## Ba2PrSbO6 [Fm-3m]
DFT (r2SCAN) results
mean Bader effective charge QB of Ba: 1.59 e
mean Bader effective charge QB of Pr: 2.18 e
mean Bader effective charge QB of Sb: 3.05 e
mean Bader effective charge QB of O: -1.40 e

## TiVF6 [R-3]
r²SCAN+U results
mean Bader effective charge QB of Ti: 2.53 e
mean Bader effective charge QB of V: 1.81 e
mean Bader effective charge QB of F: -0.72 e

## CsCuS6 [P-1]
r²SCAN+rVV10 results
mean Bader effective charge QB of Cs: 0.84 e
mean Bader effective charge QB of Cu: 0.50 e
mean Bader effective charge QB of S: -0.22 e

## Y2Ru5InB2 [P4/mbm]
DFT (r2SCAN) results
mean Bader effective charge QB of Y: 1.64 e
mean Bader effective charge QB of Ru: -0.55 e
mean Bader effective charge QB of In: 0.20 e
mean Bader effective charge QB of B: -0.36 e